- InGaZnO₄ in the amorphous state, O atom (bonded to 3 Ga; 3.82 Å from the defect) at an O vacancy holding two H (charge +2; as one H on metal and a hydroxyl; the missing O was bonded to 2 In and 1 Zn; nearest metals In at 2.0 Å, In at 2.3 Å, Zn at 2.7 Å, Ga at 3.4 Å and Ga at 3.6 Å): r2SCAN (remark: such values missed their lab check; a learned potential made the glass; the structure isn't a minimum in HSE06) ¹⁷O C_Q 4.98 MHz, asymmetry parameter η of the electric field gradient tensor 0.28
- α-cristobalite SiO₂(101) with 4.9 Q³ silanols/nm², C atom (in C4H11O3Si; bonded to 2 H, O and C; one of 2 alike) of the adsorbed product of the step O-Si(OEt)3* + H2O → O-Si(OH)(OEt)2* + EtOH (earlier: Si(OEt)4 binds at O-H and loses OEt as EtOH), surface concentration Γ = 0.61 nm⁻²: r2SCAN on r2SCAN+rVV10 geometries (remark: the product may have lower forms) C Bader charge (ground state) 0.53 e, QTAIM charge of C in the presence of the core hole, including the hole's charge -0.54 e, ΔN_Bader of the adsorbate (core-hole state minus ground state, overestimates charge transfer) 0.06, range of initial-state C 1s core-level shifts among like atoms (max − min) 0.13 eV